Calculated properties

Sc3In2GaN6 (R3) by r²SCAN+D3(BJ) → volume 14.0 Å^3/atom
ordered Ga<sub>0.5</sub>Al<sub>0.5</sub>N (P3m1), (11-20) surface, 9.4 Å thick film by PBEsol → surface energy σ 2.13 J m⁻²